ωB97X-D3(BJ) run on gas-phase reaction MoO2Br2 + C6H5OH → MoO2(OC6H5)Br + HBr, second reactant: a molecular model of a phenolic hydroxyl; surface modeled: an oxidised carbon mask, or a resist finished: distance between the newly bonded Mo and O atoms in the first product = 1.86 Å, Mayer bond order of the new Mo-O bond in the first product = 0.89, partial atomic charge (Hirshfeld) on Mo in product 1 = 0.91 e, length of the newly formed H–Br bond in the second product = 1.42 Å, BO_Mayer(H–Br) of the new bond in product 2 = 0.99
ωB97X-D3(BJ) run on gaseous Mo(O)Et⁺, singlet, rearranged, cation of: ethyloxomolybdenum (remark: a ground state's spin is unsure) finished: Mo–O distance = 1.612 Å, shortest Mo–C interatomic distance = 2.077 Å
ωB97X-D3(BJ) run on gaseous MoO2I2, name: diiododioxomolybdenum finished: Mo–O distance (center to ligand) = 1.658 Å, Mo–I distance (center to ligand) = 2.570 Å, angle subtended at Mo by two I atoms = 111 degrees, narrowest I–Mo–O angle = 109 degrees, largest ∠I–Mo–O = 110 degrees, angle subtended at Mo by two O atoms = 107 degrees
ωB97X-D3(BJ) run on gaseous MoO2(NMe2), name: (dimethylamido)dioxomolybdenum finished: Mo–O distance (center to ligand) = 1.690 Å, Mo–N distance = 1.917 Å, narrowest N–Mo–O angle = 118 degrees, largest ∠N–Mo–O = 119 degrees, angle subtended at Mo by two O atoms = 118 degrees